AuCuCa4N2 in No. 38; DFT-r2SCAN; plasma frequency ω_p 1.44 eV; root-mean-square Fermi velocity 4.19 ×10⁵ m/s; λ × ρ_0 113 ×10⁻¹⁶ Ω m²; plasma frequency along the direction where it is lowest 0.14 eV; maximum plasma frequency 1.79 eV; ρλ along the most favorable axis 68.0 ×10⁻¹⁶ Ω m²
BaCrSeO6 in C2; DFT-r2SCAN; bulk modulus K 109 GPa
Na6TlSb4 in C2/c; r2SCAN+rVV10; Tl 6s projected DOS at the Fermi level (states/eV per Tl atom) 0.026; Tl 6p projected DOS at the Fermi level (states/eV per Tl atom) 0.057; Sb 5s projected DOS at the Fermi level (states/eV per Sb atom) 0.010; Sb 5p projected DOS at the Fermi level (states/eV per Sb atom) 0.12
C3H3N3S3 in No. 2; r2SCAN+rVV10; 2p-projected electron count per C site in the occupied bands 2.1; centroid of the occupied C 2p PDOS (E_VBM = 0) -7.21 eV; 1s-projected electron count per H site in the occupied bands 0.5; centroid of the occupied H 1s PDOS (E_VBM = 0) -8.90 eV; 2p-projected electron count per N site in the occupied bands 3.6; centroid of the occupied N 2p PDOS (E_VBM = 0) -7.35 eV
NiMoP in No. 189; DFT-r2SCAN; plasma frequency ω_p 2.66 eV; root-mean-square Fermi velocity 1.97 ×10⁵ m/s; λ × ρ_0 16.7 ×10⁻¹⁶ Ω m²; plasma frequency along the direction where it is lowest 2.64 eV; maximum plasma frequency 2.70 eV; ρλ along the most favorable axis 16.3 ×10⁻¹⁶ Ω m²
SrYBO4 in P21/m; DFT-r2SCAN; theoretical E_g^dir 5.17 eV
In2IrSr2 in No. 12; DFT-r2SCAN; imaginary part of the interband dielectric function at 3 eV 7.7; imaginary part of the interband dielectric function at 5 eV 3.6
InAgTi in No. 63; DFT-r2SCAN; plasma frequency ω_p 2.28 eV; root-mean-square Fermi velocity 3.22 ×10⁵ m/s; λ × ρ_0 32.6 ×10⁻¹⁶ Ω m²; plasma frequency along the direction where it is lowest 1.81 eV; maximum plasma frequency 2.73 eV; ρλ along the most favorable axis 24.3 ×10⁻¹⁶ Ω m²
AlCo2Pr2 in No. 15; DFT-r2SCAN; plasma frequency ω_p 1.73 eV; root-mean-square Fermi velocity 1.83 ×10⁵ m/s; λ × ρ_0 32.7 ×10⁻¹⁶ Ω m²; plasma frequency along the direction where it is lowest 1.45 eV; maximum plasma frequency 2.16 eV; ρλ along the most favorable axis 22.8 ×10⁻¹⁶ Ω m²
RuNiCaGe2 in No. 119; DFT-r2SCAN; Ni quadrupolar coupling constant C_Q (absolute value) 3.30 MHz; highest nuclear quadrupole resonance frequency of nickel 1.65 MHz; EFG tensor eigenvalue V_zz for Ru -2.49 ×10²¹ V/m²; Ru quadrupolar asymmetry parameter η_Q 0.00; Ru quadrupolar coupling constant C_Q (absolute value) 27.7 MHz; highest nuclear quadrupole resonance frequency of ruthenium 8.30 MHz
GaNa3H6 in No. 36; DFT-r2SCAN; mean atomic volume 14.9 Å³ per atom
CaSbF5 in No. 15; DFT-r2SCAN; electron effective mass m_e* along the c direction 0.63 m₀; electron effective mass along the b axis 4.3 m₀
Ti4InC3 in P63/mmc; DFT-r2SCAN; average interband ε₂ between 800 and 2500 nm 25
FeB2 in No. 62; DFT-r2SCAN; average atomic basin volume of iron from Bader analysis 8.2 Å3; average atomic basin volume of boron from Bader analysis 6.5 Å3
CoMg2Na3O6 in No. 12; r2SCAN+U; density of states effective mass for electrons 5.1 m₀; effective density of states at the conduction band edge at 300 K 2.9e+20 per cm³; energy offset of the next same-spin conduction band 0.29 eV; effective mass of a hole (m*_h) 5.3 m₀; m_h* (DOS) 8.7 m₀; effective DOS N_v (T = 300 K) 6.4e+20 per cm³
Cd2K2OSe2 in No. 12; r2SCAN+rVV10; m_e* 0.24 m₀